Computed values

With r²SCAN+U, we obtain for Mn3In3TiSbO12 in #146 a bulk elastic modulus of 157 GPa.

With r²SCAN, we obtain for monoclinic Sr2CdWO6 a bulk elastic modulus of 137 GPa.

Calculations on Cu5CdSi8O20(OH)4 in #2 with r²SCAN+U+rVV10 yield a bulk elastic modulus of 63 GPa.

Calculations on Ni4Zn2AlGe in #47 with r²SCAN yield a bulk elastic modulus of 176 GPa.